Simulation summary

Task: estimate the HSE06 result for diffusion of interstitial fluorine in hexagonal GeO2 (path: the lowest for long-range travel along one line, charge +1) (remark: a rival form or path lies close; not checked against measurements).
Answer: lowest principal value of the saddle's elastic dipole less the ground state's orientation average (positive if it expands the crystal) -1.7 eV, middle principal value of the saddle's elastic dipole less the ground state's orientation average (positive if it expands the crystal) -0.9 eV and highest principal value of the saddle's elastic dipole less the ground state's orientation average (positive if it expands the crystal) 4.3 eV

Task: estimate the HSE06 result for calcium-vacancy-assisted migration of calcium-site indium in CaF2 (space group #225) (path: the lowest for long-range travel, charge -1) (remark: not checked against measurements).
Answer: lowest principal value of the saddle's elastic dipole less the ground state's orientation average (positive if it expands the crystal) 5.0 eV, middle principal value of the saddle's elastic dipole less the ground state's orientation average (positive if it expands the crystal) 13.0 eV and highest principal value of the saddle's elastic dipole less the ground state's orientation average (positive if it expands the crystal) 14.9 eV

Task: estimate the HSE06 result for diffusion of interstitial platinum in C-type Y2O3 (path: the lowest for long-range travel, charge 0) (remark: not checked against measurements).
Answer: lowest principal value of the saddle's elastic dipole less the ground state's orientation average (positive if it expands the crystal) -17.4 eV, middle principal value of the saddle's elastic dipole less the ground state's orientation average (positive if it expands the crystal) -7.3 eV and highest principal value of the saddle's elastic dipole less the ground state's orientation average (positive if it expands the crystal) 2.3 eV

Q: What does GGA-PBEsol give for diffusion of interstitial chromium in Si2N2O (space group #36) (path: the lowest for long-range travel along one line, charge +1) (remark: the supercell may bias an open shell's anisotropy; not checked against measurements)?
A: The lowest principal value of the saddle's elastic dipole less the ground state's orientation average (positive if it expands the crystal) is 3.2 eV, the middle principal value of the saddle's elastic dipole less the ground state's orientation average (positive if it expands the crystal) is 3.4 eV and the highest principal value of the saddle's elastic dipole less the ground state's orientation average (positive if it expands the crystal) is 8.7 eV.

Q: What does r²SCAN give for S migration by the interstitial mechanism in BN (space group F-43m) (path: the lowest for long-range travel, charge +2) (remark: a change of spin could lower the barrier; a rival form or path lies close; not checked against measurements)?
A: The lowest principal value of the saddle's elastic dipole less the ground state's orientation average (positive if it expands the crystal) is -16.5 eV, the middle principal value of the saddle's elastic dipole less the ground state's orientation average (positive if it expands the crystal) is 4.4 eV and the highest principal value of the saddle's elastic dipole less the ground state's orientation average (positive if it expands the crystal) is 7.5 eV.